* MgAl2O4 spinel in Fd-3m, interstitial Si: DD-RSH-CAM (remark: a lower state may be missing; the guest may have taken a host atom's site; this method missed its lab check) highest stable charge state 4 e
* CuAu-I Ga$_{0.5}$Al$_{0.5}$As, Co$_{\mathrm{Ga}}$, atomically ordered alloy: DFT-HSE06 (remark: this method missed its lab check) highest stable charge state 0.00 e, lowest stable net charge -1 e
* YAl$_{3}$N$_{4}$ in Cm, Bi$_{\mathrm{Y}}$, atomically ordered alloy: DD-RSH-CAM highest stable charge state 2 e, lowest stable net charge -1 e
* ordered AlSb$_{0.125}$As$_{0.875}$ in F-43m, Rh$_{\mathrm{Al}}$, ordered alloy, 16e, local environment 3As+1Sb, average bond 2.49 Å: DD-RSH-CAM (remark: a charge may not be stable) highest stable charge state 2 e
* zinc-blende ZnS in F-43m, Zr on Zn's site: DFT-HSE06 highest stable charge state 2 e, lowest stable net charge 0.00 e
* ordered Hf$_{0.5}$Zr$_{0.5}$O$_{2}$ in P2$_{1}$, Br$_{\mathrm{O}}$, ordered alloy, lattice site 2a, coordination shell Zr ×2, Hf ×1, O ×1 at avg. 2.21 Å: r2SCAN with HSE06 band edges (remark: a further charge may be stable; this method missed its lab check) highest stable charge state 1 e, lowest stable net charge 0.00 e
* tetragonal PbTiO3 in P4mm, Mn on Pb's site: DFT-HSE06 (remark: this method missed its lab check) highest stable charge state 1 e, lowest stable net charge -1 e
* In3AlAs4 in P-43m, Ir on Al's site, an ordered alloy: r2SCAN+rVV10 with HSE06 band edges highest stable charge state 2 e
* free-standing 2H-WSe$_{2}$ ML with Sn at one W site and an H atom adsorbed beside it: dielectric-dependent range-separated hybrid r2SCAN most positive stable charge state 1 e, lower end of the range of stable charges -1 e
* antimonselite (antimony(III) selenide), B$_{\mathrm{i}}$: DFT-HSE06 (remark: a lower state may be missing; this method missed its lab check) highest stable charge state 3 e, lowest stable net charge -1 e
* monoclinic ZrO2 in P21/c, Cu on Zr's site: r2SCAN with HSE06 band edges (remark: a further charge may be stable; this method missed its lab check) highest stable charge state 2 e
* galena (lead sulphide) in Fm-3m, Co$_{\mathrm{Pb}}$: r2SCAN+rVV10 with HSE06 band edges (remark: a charge may not be stable; this method missed its lab check) highest stable charge state 0.00 e, lowest stable net charge -1 e